Computed values

compound & symmetry & method & remark & formation enthalpy [eV per atom] \\
\hline
Hf$_2$CN$_4$ & P-3m1 & r²SCAN & - & -1.31 \\
InCdMoF$_6$ & P312 & r²SCAN & - & -2.33 \\
AuNb & Pmma & SevenNet-0 (machine-learned potential) & - & -0.11 \\
Pt$_4$Rh$_3$Ru & P4/mmm & r²SCAN & - & 0.11 \\
SnInAlSrO$_6$ & R3 & r2SCAN+D3(BJ)-ATM & - & -2.48 \\
InSc$_3$S$_6$ & R3 & WC & - & -1.60 \\
RhZr$_3$Hf$_2$ & R-3m & SevenNet-l3i5 (machine-learned potential) & - & -0.15 \\
NiPtIrSi$_3$ & R3m & optB88-vdW & doubtful: it includes the strain energy of another functional's geometry & -0.34 \\
Al$_4$ZnNi & I4$_1$/amd & SevenNet-0 (machine-learned potential) & - & -0.28 \\
BiAu$_4$Ba$_4$Sb$_3$ & P-43m & LDA & - & -0.71 \\
InCuNi & Amm2 & AM05 & - & 0.05 \\
Rh$_3$W & P6$_3$/mmc & r2SCAN+rVV10 & - & -0.28 \\